We ran r²SCAN on the (001) facet of Ni$_4$Co$_4$Fe (I4/mmm) (5.2 Å thick film) and found that its magnetic moment is 1.5 Bohr magnetons per atom.
We ran HSE on the (010) facet of TaZrCrC$_3$ (Imm2) (6.7 Å thick film) and found that its magnetic moment is 0.4 Bohr magnetons per atom.